Simulation summary

1. SrCa₃O₄ (#221), (210) facet: DFT-r2SCAN surface formation energy 1.10 J m-2
2. SrLa2Ga6 (P6/mmm): phonons alone in r2SCAN, at 300 K electron λ_mfp (300 K, r2SCAN) 3.7 nm
3. BiPt₂Te₃ (#156): r2SCAN+rVV10 magnetic moment 0.00 μ_B/atom
4. Na6SrBr8 (Fm-3m): DFT-r2SCAN calculated density 3.32 g/cm3, ΔE vs. competing phases 19 meV per atom, cohesive energy Ec 3.17 eV/atom
5. Bi₃AsTe₃S₃ (#160), (112̄0) facet: r2SCAN+rVV10 surface formation energy 0.52 J m-2
6. TmCu₂Ge₂ (#139), wavelength: 710, thickness: 10: r2SCAN, for the best-conducting or the mean polarisation (remark: above a zero of ε1 at 0.82 eV that is too damped to count) first plasmon energy Ep (best-conducting or mean polarisation) 16.57 eV
7. Ho₄PtSi₃ (#25): DFT-r2SCAN electrical resistivity due to phonon scattering at 300 K in the direction of highest conductivity, calculated with r²SCAN 33.68 μΩ cm
8. Cs2SnSe3 (C2/m): AMSET without the carriers' screening of phonons (r2SCAN's bands fitted to HSE06's, with spin-orbit coupling) fraction of electron scattering due to polar phonons in the pure crystal at 900 K 98 %, AMSET n-type PF_best/PF_worst at 900 K and the optimal doping for the best axis 7.3, AMSET-calculated best-axis power factor (PF) at 900 K, maximized over electron concentration 2.5 μW/(cm K²), n-type electrical conductivity from AMSET at a carrier density of 10¹⁹ cm⁻³ and T = 900 K 1 S/cm, electron mobility at n = 10¹⁹ cm⁻³ and 900 K (AMSET) 1 cm²/(V s)
9. CdSc₂S₄ thiospinel, bands: hse06, direction: fastest, kelvin: 300, field: 100, length: 50, deformation: 3: ensemble Monte Carlo (on r2SCAN's valleys corrected by HSE06, with an input set by hand) (remark: with an input chosen by hand) peak electron drift velocity 1.552 10⁷ cm/s, electric field to reach 90% of the maximum electron drift velocity 120 kV/cm, electric field at peak electron drift velocity 160 kV/cm, (v_peak − vd(2E_peak))/v_peak for electrons 26 %, v_drift (electrons, F = 100 kV/cm) 1.27 10⁷ cm/s, electron ⟨E⟩ at 100 kV/cm 0.103 eV
10. MnFeB2 (P21/m): DFT-r2SCAN calculated density 6.67 g/cm3, ΔE vs. competing phases 23 meV per atom, cohesive energy Ec 5.43 eV/atom, density of states at the Fermi level 0.41 per eV per atom
11. Hf₃Re₂Au (#123): DFT-r2SCAN volume 18.1 A^3/atom
12. BeCdSn₂As₄ (#82): r2SCAN+rVV10 calculated density 5.51 g/cm3, ΔE vs. competing phases 22 meV per atom, cohesive energy Ec 3.25 eV/atom